{"compound": "SiH2Cl2 adsorbed on GaN(10-10), with one F on each top Ga and one H on each top N", "system": "coverage 1.01 per nm², reacted: split into SiH2FCl (with F from the surface, unbound) and Cl (on Ga), 1 Si-Cl bond opened", "method": "rev-vdW-DF2//r2SCAN+rVV10", "remark": "not checked against measurements; other products may be lower", "adsorption energy with surface reaction, referenced to the gas-phase molecule (exothermic negative) [eV]": -1.19}
{"compound": "AlEt3 adsorbed on bare AlN(10-10)", "system": "coverage 1.08 per nm², reacted: split into AlC4H10 (on Al and N) and C2H5 (on Al), 1 Al-C bond opened", "method": "rev-vdW-DF2//r2SCAN+rVV10", "remark": "not checked against measurements; counts from the monomer, though the vapour can be largely dimers; other products may be lower", "adsorption energy with surface reaction, referenced to the gas-phase molecule (exothermic negative) [eV]": -3.60}